DFT results

## Ti2Rh (I4/mmm), after r2SCAN structural relaxation
LAK + Boltzmann transport with a constant mean free path results
remark: the same calculation in r2SCAN missed its lab check
apparent carrier density from the size of the mean Hall coefficient at 295 K: 7.75 ×10²² cm⁻³
Hall mobility at 295 K per nm of mean free path: 0.525 cm²/(V s)

## W2B (ditungsten boride) (I4/mcm), after r2SCAN structural relaxation
r2SCAN + Boltzmann transport with a constant mean free path results
remark: this method missed its lab check; the lattice has imaginary phonons at 295 K in one or more functionals
apparent carrier density from the size of the mean Hall coefficient at 295 K: 3.96 ×10²² cm⁻³
Hall mobility at 295 K per nm of mean free path: 1.87 cm²/(V s)

## PtPb (P63/mmc), r2SCAN structure
HSE06 + Boltzmann transport with a constant mean free path results
remark: the same calculation in r2SCAN missed its lab check; the mean Hall coefficient's sign depends on the scattering that is assumed
apparent carrier density from the size of the mean Hall coefficient at 295 K: 32.4 ×10²² cm⁻³
Hall mobility at 295 K per nm of mean free path: 0.184 cm²/(V s)

## Mo5Ge3 (I4/mcm), after r2SCAN structural relaxation
r2SCAN + Boltzmann transport with a constant mean free path results
remark: this method missed its lab check
apparent carrier density from the size of the mean Hall coefficient at 295 K: 1.77 ×10²² cm⁻³
Hall mobility at 295 K per nm of mean free path: 2.09 cm²/(V s)

## Li2AuSb (F-43m), r2SCAN structure
PBEsol + Boltzmann transport with a constant mean free path results
remark: the same calculation in r2SCAN missed its lab check; the lattice has imaginary phonons at 295 K in one or more functionals
apparent carrier density from the size of the mean Hall coefficient at 295 K: 0.371 ×10²² cm⁻³
Hall mobility at 295 K per nm of mean free path: 2.91 cm²/(V s)

## MgZn2-type Cu2Cd, after r2SCAN structural relaxation
r2SCAN + Boltzmann transport with a constant mean free path results
remark: this method missed its lab check; the bands' parts of the mean Hall coefficient nearly cancel, so unequal scattering could change even its sign
apparent carrier density from the size of the mean Hall coefficient at 295 K: 9.62 ×10²² cm⁻³
Hall mobility at 295 K per nm of mean free path: 0.683 cm²/(V s)

## Ca2Ir2Si (C2/c), r²SCAN geometry, b < c < a setting
r2SCAN + Boltzmann transport with a constant mean free path results
remark: this method missed its lab check; the bands' parts of the mean Hall coefficient nearly cancel, so unequal scattering could change even its sign; so anisotropic that a polycrystal's value can lie far from the mean
apparent carrier density from the size of the mean Hall coefficient at 295 K: 3.46 ×10²² cm⁻³
Hall mobility at 295 K per nm of mean free path: 0.456 cm²/(V s)

## Hf2Ga (I4/mcm), r2SCAN structure
LAK + Boltzmann transport with a constant mean free path results
remark: the same calculation in r2SCAN missed its lab check
apparent carrier density from the size of the mean Hall coefficient at 295 K: 3.09 ×10²² cm⁻³
Hall mobility at 295 K per nm of mean free path: 1.68 cm²/(V s)

## YAgSb2 (P4/nmm), after r2SCAN structural relaxation
r2SCAN + spin-orbit coupling + Boltzmann transport with a constant mean free path results
remark: the same calculation in r2SCAN missed its lab check; may not be converged; so anisotropic that a polycrystal's value can lie far from the mean
apparent carrier density from the size of the mean Hall coefficient at 295 K: 0.504 ×10²² cm⁻³
Hall mobility at 295 K per nm of mean free path: 4.41 cm²/(V s)

## BaAl2Si2 (Cmcm), r2SCAN structure, axes a < c < b
r2SCAN + Boltzmann transport with a constant mean free path results
remark: this method missed its lab check
apparent carrier density from the size of the mean Hall coefficient at 295 K: 0.541 ×10²² cm⁻³
Hall mobility at 295 K per nm of mean free path: 2.06 cm²/(V s)

## YNiGa (Pnma), r2SCAN structure, axes b < a < c
LAK + Boltzmann transport with a constant mean free path results
remark: the same calculation in r2SCAN missed its lab check
apparent carrier density from the size of the mean Hall coefficient at 295 K: 2.00 ×10²² cm⁻³
Hall mobility at 295 K per nm of mean free path: 1.96 cm²/(V s)

## ordered Mg0.5Cd0.5Ag (Fm-3m), after r2SCAN structural relaxation
PBEsol + Boltzmann transport with a constant mean free path results
remark: the same calculation in r2SCAN missed its lab check
apparent carrier density from the size of the mean Hall coefficient at 295 K: 10.7 ×10²² cm⁻³
Hall mobility at 295 K per nm of mean free path: 0.622 cm²/(V s)